## ABC-type thermal ALD of CoSi2 (A = Co(Me-amd)2, B = SiHCl3, C = H2) on CoSi2(111) with Si termination, doses: 10 Pa for 2 s then 100 Pa for 10 s then 100 Pa for 10 s, with 5 s purges, Me-amd: N,N'-dimethylacetamidinate
a mean-field microkinetic model on optB88-vdW//rev-vdW-DF2 (worse than guessing on published processes) results
remark: this model missed its lab check; growth from the precursor alone may be false; the precursor already loosens a ligand as it lands; the model has no sink for the precursor's carbon, so any that stays limits growth; saturation is unsure, as dense layers rebuild the surface; no growth of CoSi2, with solid C favoured; that may be false, as this functional puts deposition too far uphill; not yet steady
net Co growth per cycle (200 °C): 0.063 atoms/nm²
net Si growth per cycle (200 °C): 0.055 atoms/nm²

## Co2(CO)8/Si3H8 thermal ALD of CoSi (Co2(CO)8 dosed first) on Co/Si-terminated CoSi(100), doses: 10 Pa for 2 s then 100 Pa for 10 s, with 5 s purges
a mean-field microkinetic model on RPBE//rev-vdW-DF2 (worse than guessing on published processes) results
remark: this model missed its lab check; growth from the precursor alone may be false; the model has no sink for the precursor's carbon, so any that stays limits growth; unlimited, CVD-like growth from an endless supply of gas, off the film's composition, with solid C favoured
net Co growth per cycle (400 °C): 160000 atoms/nm²
net Si growth per cycle (400 °C): 310000 atoms/nm²

## thermal ALD cycle Co(CO)3(NO) / purge / H2O / purge for Co on Co(0001), doses: 10 Pa for 2 s then 100 Pa for 10 s, with 5 s purges
a mean-field microkinetic model on r2SCAN+rVV10//rev-vdW-DF2 (worse than guessing on published processes) results
remark: this model missed its lab check; the model has no sink for the precursor's carbon, so any that stays limits growth; unlimited, CVD-like growth from an endless supply of gas, with solid CoN (which is unstable to its elements at 300 °C, and so stands for an impure film) favoured
net Co growth per cycle (300 °C): 3400 atoms/nm²
net Co growth per cycle (400 °C): 110000 atoms/nm²